DFT results

| crystal | symmetry | case | theory | result |
|---|---|---|---|---|
| MgZnCoF6 | P-31c | - | r2SCAN+U and HSE06 | highest polar longitudinal frequency 547 cm-1 |
| Al2SSe2 | I41md | - | r2SCAN+rVV10 | rms displacement along one axis at 298 K (Al) 0.116 Å; rms displacement along one axis at 298 K (Se) 0.115 Å; rms displacement along one axis at 298 K (S) 0.165 Å |
| F13Hf2Na5 | C2/m | - | DFT-r2SCAN | electronic permittivity 2.02; ionic permittivity 4.33; refractive index 1.42; birefringence 0.009; reflectance below the gap 0.030; electronic polarisability 15.9 Å³ per formula unit |
| α-AuSe | - | holes | HSE06 + SOC | Seebeck coefficient at 900 K (doping 1e+18 per cm³) -25 μV/K; Seebeck coefficient at 900 K (doping 1e+19 per cm³) -25 μV/K; Seebeck coefficient at 900 K (doping 1e+20 per cm³) -15 μV/K; Seebeck coefficient at 900 K (doping 1e+21 per cm³) 42 μV/K |
| AuGeY | P63mc | - | HSE06 + SOC | undoped Seebeck coefficient with scattering by density of states (300 K) 113 μV/K; undoped Seebeck coefficient with scattering by density of states (600 K) 67 μV/K; undoped Seebeck coefficient with scattering by density of states (900 K) 46 μV/K |
| Lu(OH)2Cl | Pnma | - | r2SCAN+rVV10 | mean on site force constant (Lu) 230 N/m; mean on site force constant (O) 392 N/m; mean on site force constant (H) 274 N/m; mean on site force constant (Cl) 70 N/m |
| Ba2Hf3S8 | C2/m | - | r2SCAN+rVV10 and r2SCAN | strongest infrared line 159 cm-1; strongest infrared line's intensity 2014 km/mol; total infrared intensity 7014 km/mol; highest polar longitudinal frequency 357 cm-1 |
| Y3SbO7 | Cmcm | - | DFT-r2SCAN | rms displacement along one axis at 298 K (Y) 0.073 Å; rms displacement along one axis at 298 K (Sb) 0.050 Å; rms displacement along one axis at 298 K (O) 0.083 Å |
| Mn2O7Ta2 | C2/m | at T = 300 K | r2SCAN+U | frequency below which heat is carried in 100 nm grains (50%) 62 cm-1; frequency below which heat is carried in 100 nm grains (90%) 355 cm-1 |
| Ag2Si2Sr | I4/mmm | - | DFT-r2SCAN | electron phonon coupling lambda 0.26; three lowest branches share of lambda 21 %; superconducting temperature 0.00 K; superconducting temperature anisotropic 0.00 K; Sommerfeld coefficient with phonon enhancement 4.1 mJ/(K² mol of formula units); states of both spins at Fermi level 0.28 per eV per atom |
| GeSe | R-3m | at 600 K | r2SCAN+rVV10 | frequency below which heat is carried (50%) 46 cm-1; frequency below which heat is carried (90%) 102 cm-1 |
| Ge(SeO3)2 | P21/c | - | DFT-r2SCAN | percent change of axes for 1 percent of volume (a) 0.07; percent change of axes for 1 percent of volume (b) 0.73; percent change of axes for 1 percent of volume (c) 0.20 |
| Al2O9Y4 | P21/c | electrons | r2SCAN + SOC | Seebeck coefficient at 900 K (doping 1e+18 per cm³) -548 μV/K; Seebeck coefficient at 900 K (doping 1e+19 per cm³) -351 μV/K; Seebeck coefficient at 900 K (doping 1e+20 per cm³) -166 μV/K |
| Al11NO15 | P1 | holes | HSE06 + SOC | Seebeck coefficient at 600 K (doping 1e+18 per cm³) 748 μV/K; Seebeck coefficient at 600 K (doping 1e+19 per cm³) 550 μV/K; Seebeck coefficient at 600 K (doping 1e+20 per cm³) 351 μV/K; Seebeck coefficient at 600 K (doping 1e+21 per cm³) 151 μV/K |
| chalcopyrite CdSb2Si | - | at T = 300 K | r2SCAN+rVV10 | median free path (heat carriers) 170 nm; median speed (heat carriers) 1.9 km/s; median lifetime (heat carriers) 77 ps |
| Sr3Zr2O7 | I4/mmm | holes | r2SCAN + SOC | Seebeck coefficient at 900 K (doping 1e+18 per cm³) 817 μV/K; Seebeck coefficient at 900 K (doping 1e+19 per cm³) 619 μV/K; Seebeck coefficient at 900 K (doping 1e+20 per cm³) 422 μV/K; Seebeck coefficient at 900 K (doping 1e+21 per cm³) 234 μV/K |